Q: What does r²SCAN give for a Bi atom occupying a Ta lattice site in B-Ta$_2$O$_5$ in C2/c?
A: The shortest Bi–O separation, defect charge -2 is 2.13 Å and the displacement of Bi from the lattice site in charge state -2 is 0.13 Å.

Q: What does HSE give for a Bi atom occupying an Al lattice site in alpha-Al$_2$O$_3$ in R-3c?
A: The shortest Bi–O separation, defect charge -1 is 2.12 Å, the displacement of Bi from the lattice site in charge state -1 is 0.58 Å, the shortest Bi–O separation, defect charge -2 is 2.13 Å and the displacement of Bi from the lattice site in charge state -2 is 0.72 Å.